DFT results

1. silicon-doped Hf0.5Zr0.5O2, antipolar orthorhombic phase (Pbca), dopant concentration 6.25% of cation sites, clamped to the polar phase's (111) plane at 0% biaxial strain, in its own lowest orientation, one quasi-random Hf15Zr15Si2O64 cell: r2SCAN+rVV10 effective CN of Si 4.3, average length of bonds to Si 1.725 Å, effective CN of Hf 6.7, average length of bonds to Hf 2.133 Å, effective CN of Zr 6.7, average length of bonds to Zr 2.148 Å
2. polar orthorhombic (Pca21) HfO2 with Si on 6.25% of the cation sites, clamped to the polar phase's (111) plane at -2% biaxial strain, in its own lowest orientation, one quasi-random Hf30Si2O64 cell: r2SCAN+rVV10 effective CN of Si 5.3, average length of bonds to Si 1.789 Å, effective CN of Hf 6.4, average length of bonds to Hf 2.104 Å, effective CN of O 3.1, average length of bonds to O 2.069 Å
3. rutile (101) TiO2/SiO2 SL, 2 and 2 cation planes in turn, stress-free, space group P21/c: r2SCAN+rVV10 (remark: not checked against measurements) effective coordination number (ECN) of silicon 5.8, greatest distance of any Si atom from its ideal site 0.09 Å, greatest distance of any O atom from its ideal site 0.23 Å
4. monoclinic P21/c phase of ZrO2 with 12.5% of its cations replaced by Si plane by plane in adjacent cation planes normal to a of the polar phase, stress-free, Zr28Si4O64 cell: r2SCAN+rVV10 effective CN of Si 4.6, average length of bonds to Si 1.726 Å, effective CN of Zr 6.4, average length of bonds to Zr 2.126 Å, effective CN of O 2.9, average length of bonds to O 2.037 Å
5. P21/c monoclinic phase of ZrO2 with Si dopants occupying 6.25% of cation sites, clamped to the polar phase's (001) plane at +3% biaxial strain, in its own lowest orientation, one quasi-random Zr30Si2O64 cell: r2SCAN+rVV10 effective CN of Si 4.0, average length of bonds to Si 1.669 Å, effective CN of Zr 6.4, average length of bonds to Zr 2.140 Å, effective CN of O 3.0, average length of bonds to O 2.085 Å
6. antipolar orthorhombic (Pbca) HfO2 with Si on 12.5% of the cation sites, with the dopants filling adjacent cation planes in turn, normal to the polar phase's a axis, stress-free, Hf28Si4O64 cell: r2SCAN+rVV10 effective CN of Si 4.5, average length of bonds to Si 1.736 Å, effective CN of Hf 6.7, average length of bonds to Hf 2.128 Å, effective CN of O 3.0, average length of bonds to O 2.040 Å
7. rutile TiO2 with 1 Si for Ti in 8 formula units, (110) film at +2% biaxial strain, space group C2: r2SCAN+rVV10 (remark: not checked against measurements; for one orientation of the dopants) effective coordination number (ECN) of silicon 5.1, greatest distance of any Si atom from its ideal site 0.23 Å, greatest distance of any O atom from its ideal site 0.18 Å